| crystal | case | method | remark | result |
|---|---|---|---|---|
| near-interface N_O plus H in an a-Al2O3/a-InGaZn4O7 stack | at a depth of 6.4 Å in amorphous InGaZn4O7 from interface 1 | r²SCAN | one site in one model; includes a wider rearrangement of the stack; not checked against measurements | E_bind of H (isolated-atom reference, positive = stable against loss of the atom), same charge +4 with and without the atom 3.99 eV |
| near-interface C_O plus H in an a-Al2O3/a-InGa3Zn2O8 stack | at a depth of 1.0 Å in amorphous InGa3Zn2O8 from interface 1 | HISS | one site in one model; a nearby site is lower; a lower state of another sort isn't counted; includes a wider rearrangement of the stack; an unsure charge correction; the passivant doesn't stay bonded at the defect; not checked against measurements | E_bind of H (isolated-atom reference, positive = stable against loss of the atom), same charge +4 with and without the atom 2.55 eV |
| C_Si associated with H near the interface of SiO2 on 4H-SiC(11-20) | 0.9 Å from interface 1, 4H-SiC side | HSE | one site in one model; its depth differs with its charge; not checked against measurements | E_bind of H (isolated-atom reference, positive = stable against loss of the atom), same charge 0 with and without the atom 2.03 eV |
| nitrogen-vacancy–hydrogen complex near the interface of SiO2-capped GaN(1-100) | in the GaN, 0.5 Å away from interface 1 | HSE | one site in one model; includes a wider rearrangement of the stack; its depth differs with its charge; not checked against measurements | E_bind of H (isolated-atom reference, positive = stable against loss of the atom), same charge +2 with and without the atom 3.12 eV; E_bind of H (isolated-atom reference, positive = stable against loss of the atom), same charge +1 with and without the atom 2.06 eV |
| an O vacancy with added H near the interface of amorphous Al2O3 on monolayer MoS2 | 1.5 Å into the amorphous Al2O3 from interface 1 | HSE06+D3(BJ) | one site in one model; not checked against measurements | E_bind of H (isolated-atom reference, positive = stable against loss of the atom), same charge +1 with and without the atom 3.94 eV |
| Mg on Ga's site with added H near the interface of amorphous HfO2 on amorphous InGaZnO4 | 3.1 Å into the amorphous InGaZnO4 from interface 1 | r²SCAN | one site in one model; its depth differs with its charge; not checked against measurements | binding energy of H relative to a free H atom (positive if bound), Fermi level at the VBM of amorphous InGaZnO4 5.03 eV |
| near-interface N_O plus H in an a-Al2O3/a-InGaZnO4 stack | at a depth of 0.2 Å in amorphous InGaZnO4 from interface 1 | HISS | one site in one model; includes a wider rearrangement of the stack; the passivant doesn't stay bonded at the defect; not checked against measurements | E_bind of H (isolated-atom reference, positive = stable against loss of the atom), same charge +3 with and without the atom 3.69 eV |
| vacancy on the Si site with added H near the Si3N4/Si(001) interface | d_int = 3.8 Å (in Si, from interface #1) | r²SCAN | one site in one model; the defect moves or rebonds away from this site; includes a wider rearrangement of the stack; the carrier is trapped on other atoms nearby; not checked against measurements | E_bind of H (isolated-atom reference, positive = stable against loss of the atom), same charge 0 with and without the atom 2.61 eV |
| O vacancy plus H close to the interface between amorphous Al2O3 and β-phase Ga2O3(-201) | at a depth of 3.1 Å in amorphous Al2O3 from interface 1 | HISS | one site in one model; a lower structure may be missing; not checked against measurements | binding energy (positive if bound) relative to a free H atom (Fermi level at the CBM of β-Ga2O3) 3.32 eV |